DFT results

Within HSE06 with spin–orbit coupling, valence-band holes in rhombohedral La3ScO6 (space group R-3, no. 148) (remark: The holes are so heavy that they may hop rather than move in bands, which the calculation assumes) is found to have a S (900 K, doping 1e+18 cm⁻³) of 863 μV K⁻¹, a S (900 K, doping 1e+19 cm⁻³) of 664 μV K⁻¹, a S (900 K, doping 1e+20 cm⁻³) of 466 μV K⁻¹ and a S (900 K, doping 1e+21 cm⁻³) of 268 μV K⁻¹. Electrons in CsBa2Nb3O10 (space group P4/mmm) was studied in HSE06 with spin–orbit coupling, where its S (900 K, doping 1e+18 cm⁻³) equals -525 μV K⁻¹, its S (900 K, doping 1e+19 cm⁻³) equals -326 μV K⁻¹ and its S (900 K, doping 1e+20 cm⁻³) equals -132 μV K⁻¹. Within r2SCAN with spin–orbit coupling, valence-band holes in cubic K4SrU3O12 (space group Im-3m, no. 229) is found to have a S (900 K, doping 1e+18 cm⁻³) of 734 μV K⁻¹, a S (900 K, doping 1e+19 cm⁻³) of 536 μV K⁻¹, a S (900 K, doping 1e+20 cm⁻³) of 338 μV K⁻¹ and a S (900 K, doping 1e+21 cm⁻³) of 147 μV K⁻¹. Holes in ZrS3 (space group Cmcm) was studied in HSE06 with spin–orbit coupling, where its S (900 K, doping 1e+18 cm⁻³) equals 765 μV K⁻¹, its S (900 K, doping 1e+19 cm⁻³) equals 567 μV K⁻¹, its S (900 K, doping 1e+20 cm⁻³) equals 371 μV K⁻¹ and its S (900 K, doping 1e+21 cm⁻³) equals 187 μV K⁻¹. Valence-band holes in monoclinic Al(SO4)(OH) (space group C2/c, no. 15) was studied in HSE06 with spin–orbit coupling, where its S (900 K, doping 1e+18 cm⁻³) equals 814 μV K⁻¹, its S (900 K, doping 1e+19 cm⁻³) equals 615 μV K⁻¹, its S (900 K, doping 1e+20 cm⁻³) equals 417 μV K⁻¹ and its S (900 K, doping 1e+21 cm⁻³) equals 219 μV K⁻¹. Within HSE06 with spin–orbit coupling, valence-band holes in α-V2O5 is found to have a S (900 K, doping 1e+18 cm⁻³) of 840 μV K⁻¹ and a S (900 K, doping 1e+21 cm⁻³) of 251 μV K⁻¹. Valence-band holes in monoclinic Bi2Ge3S6 (space group C2/m, no. 12) was studied in HSE06 with spin–orbit coupling, where its S (900 K, doping 1e+18 cm⁻³) equals -85 μV K⁻¹, its S (900 K, doping 1e+19 cm⁻³) equals 163 μV K⁻¹, its S (900 K, doping 1e+20 cm⁻³) equals 235 μV K⁻¹ and its S (900 K, doping 1e+21 cm⁻³) equals 81 μV K⁻¹. Free carriers (electrons) in triclinic SrBi6V4O20 (space group P-1, no. 2) was studied in r2SCAN with spin–orbit coupling (remark: The electrons are so heavy that they may hop rather than move in bands, which the calculation assumes), where its S (900 K, doping 1e+18 cm⁻³) equals -764 μV K⁻¹, its S (900 K, doping 1e+19 cm⁻³) equals -566 μV K⁻¹, its S (900 K, doping 1e+20 cm⁻³) equals -367 μV K⁻¹ and its S (900 K, doping 1e+21 cm⁻³) equals -168 μV K⁻¹. Within HSE06 with spin–orbit coupling, free carriers (electrons) in monoclinic Rb3Co(CN)6 (space group P21/c, no. 14) (remark: The electrons are so heavy that they may hop rather than move in bands, which the calculation assumes) is found to have a S (900 K, doping 1e+18 cm⁻³) of -844 μV K⁻¹, a S (900 K, doping 1e+19 cm⁻³) of -647 μV K⁻¹, a S (900 K, doping 1e+20 cm⁻³) of -449 μV K⁻¹ and a S (900 K, doping 1e+21 cm⁻³) of -253 μV K⁻¹. Free carriers (electrons) in tetragonal AgZn2AlS4 (space group I-42m, no. 121) was studied in r2SCAN with spin–orbit coupling, where its S (900 K, doping 1e+18 cm⁻³) equals -446 μV K⁻¹, its S (900 K, doping 1e+19 cm⁻³) equals -254 μV K⁻¹ and its S (900 K, doping 1e+20 cm⁻³) equals -96 μV K⁻¹. Valence-band holes in monoclinic LaPdScSe3 (space group P21/m, no. 11) was studied in HSE06 with spin–orbit coupling, where its S (900 K, doping 1e+18 cm⁻³) equals -61 μV K⁻¹, its S (900 K, doping 1e+19 cm⁻³) equals -2 μV K⁻¹, its S (900 K, doping 1e+20 cm⁻³) equals 168 μV K⁻¹ and its S (900 K, doping 1e+21 cm⁻³) equals 44 μV K⁻¹. Within HSE06 with spin–orbit coupling, free carriers (electrons) in monoclinic Li3BN2 is found to have a S (900 K, doping 1e+18 cm⁻³) of -667 μV K⁻¹, a S (900 K, doping 1e+19 cm⁻³) of -469 μV K⁻¹, a S (900 K, doping 1e+20 cm⁻³) of -274 μV K⁻¹ and a S (900 K, doping 1e+21 cm⁻³) of -108 μV K⁻¹. Within HSE06 with spin–orbit coupling, valence-band holes in monoclinic LaAsO3 (space group P21/m, no. 11) is found to have a S (900 K, doping 1e+18 cm⁻³) of 774 μV K⁻¹, a S (900 K, doping 1e+19 cm⁻³) of 576 μV K⁻¹, a S (900 K, doping 1e+20 cm⁻³) of 378 μV K⁻¹ and a S (900 K, doping 1e+21 cm⁻³) of 185 μV K⁻¹. Electrons in Rb2Te5 (space group C2/m) was studied in r2SCAN with spin–orbit coupling (remark: The undoped crystal's own electrons and holes change the coefficient by 10 μV/K or more up to 10¹⁸ per cm³ at 600 K and up to 10¹⁹ at 900 K, and the second set's often at heavier doping and lower temperature too. Those values hang on the gap, and on giving electrons and holes the same relaxation time. r2SCAN usually makes a gap too narrow. HSE06 gives these bands a gap of 0.76 eV), where its S (900 K, doping 1e+18 cm⁻³) equals -223 μV K⁻¹, its S (900 K, doping 1e+19 cm⁻³) equals -352 μV K⁻¹, its S (900 K, doping 1e+20 cm⁻³) equals -281 μV K⁻¹ and its S (900 K, doping 1e+21 cm⁻³) equals -94 μV K⁻¹. Within r2SCAN with spin–orbit coupling, free carriers (electrons) in trigonal ordered Mg0.8Cd0.2Te (space group P3m1, no. 156) is found to have a S (900 K, doping 1e+18 cm⁻³) of -404 μV K⁻¹, a S (900 K, doping 1e+19 cm⁻³) of -209 μV K⁻¹ and a S (900 K, doping 1e+20 cm⁻³) of -85 μV K⁻¹. Electrons in Sr3TeS2 (space group P-3m1) was studied in r2SCAN with spin–orbit coupling, where its S (900 K, doping 1e+18 cm⁻³) equals -637 μV K⁻¹, its S (900 K, doping 1e+19 cm⁻³) equals -439 μV K⁻¹, its S (900 K, doping 1e+20 cm⁻³) equals -246 μV K⁻¹ and its S (900 K, doping 1e+21 cm⁻³) equals -84 μV K⁻¹.